When hexagonal Zr2InN (P6_3/mmc) (ε_[0001] = -0.75%, uniaxial) is calculated with HSE06, the calculated band gap is 0.00 eV.
We ran r²SCAN+D3(BJ) on triclinic Na2PtI2Br4 (P-1) and found that its density is 4.943 g/cm³, its mean distance to the nearest neighbour is 2.632 Å, its lattice constant a is 7.142 Å, its lattice constant b is 7.223 Å, its lattice constant c is 7.223 Å and its mean distance from I to its nearest neighbour is 2.690 Å.
We ran GAM on Sc2S3 (R-3c) and found that its calculated smallest direct gap is 1.856 eV. Experimentally, Sc2S3 (Fddd) has a band gap of 2.8 eV.
We ran MS2 on RbAlSi (P-6m2) and found that its calculated band gap is 0.65 eV.
We ran rigid-ion Morse (force field) on trigonal zinc(II) oxide (P3m1) and found that its lowest optical phonon at the zone centre (negative if imaginary) is 59.13 cm⁻¹.
We ran Stillinger-Weber (force field) on rhombohedral CdZn3Se2Te2 (R3m) and found that its volume is 26.7 Å³/atom.
When rhombohedral Ti2PtNiGe2 (R3m) (ε_[0001] = -1%, uniaxial) is calculated with r2SCAN, the mean transverse strain is 0.270 %.
We ran HSE06 on tetragonal Hf3TaN4 (P4/mmm) (at the lattice parameters of Hf3ZrN4) and found that its density of states within about 0.2 eV of the Fermi level is 0.272 states/eV per atom.
We ran PET-OMat-S (machine-learned potential) on rhombohedral ordered Hg0.75Zn0.25Se (R3m) (remark: without LO-TO splitting) and found that its top optical phonon is 199 cm-1.
We ran AM05 on NaLi2As (Fm-3m) (on the lattice of NaLi2Sb) and found that its calculated band gap is 0.66 eV.
When chalcopyrite magnesium germanium diphosphide is calculated with HSE06, the volume is 21.9 Å³/atom.
When tetragonal Sc4IrAu (P4/mmm) (at the lattice parameters of Ti4IrAu) is calculated with TM, the density of states within about 0.2 eV of the Fermi level is 0.565 states/eV per atom, the spin polarisation near the Fermi level is -5.89 % and the largest spin moment on one atom is 0.571 μB.